Computed values

Task: estimate the DFT (r2SCAN) result for orthorhombic S2 Te1 Zn3 (space group #24) (+1% biaxial strain in the (001) plane).
Answer: longest distance from Zn to its first shell of neighbours 2.648 Å and strain normal to the (001) plane -0.768 %

Task: estimate the HSE03 result for rhombohedral F6 Fr1 Pt1 (space group #166) (remark: doubtful: the cell isn't fully relaxed).
Answer: lowest optical phonon at the zone centre (negative if imaginary) -366.6 cm⁻¹

Q: What does LAK give for tetragonal Cl4 I2 K2 Te1 (space group #87)?
A: The hole mass (harmonic mean over directions) is 1.489 m_e.

Task: estimate the HSE06+D3(BJ) result for AsPTe3 (space group Cm).
Answer: formation energy 0.07 eV per atom

Q: What does PET-OMat-S (machine-learned potential) give for tetragonal Ca2 Cu1 Sr1 (space group #99)?
A: The volume is 34.2 Å³ per atom.

Q: What does PET-OMat-S+D3(BJ) (machine-learned potential) give for rhombohedral Bi4 Cd1 Ga4 Te1 (space group #160)?
A: The volume is 32.9 Å³ per atom.

Task: estimate the DFT (r2SCAN) result for orthorhombic Al1 Co4 Ge1 In2 (space group #47).
Answer: density of states within about 0.2 eV of the Fermi level 0.413 states/eV per atom, spin polarisation near the Fermi level 0.87 % and largest spin moment on one atom 0.908 μB

Task: estimate the DFT (PBEsol) result for ZrSnTe (space group P4/nmm).
Answer: elastic constant C33 185.9 GPa, elastic constant C44 59.00 GPa, Poisson's ratio (Hill average) 0.236, longitudinal speed of sound in a polycrystal 4.680 km/s, transverse speed of sound in a polycrystal 2.750 km/s and elastic Debye temperature 316.0 K